DFT results

ZrW2MoS6Te2 (Imm2)
functional: r²SCAN+D3(BJ)
mean nearest-neighbour (NN) distance of molybdenum for a coordination number of 3: 2.430 Å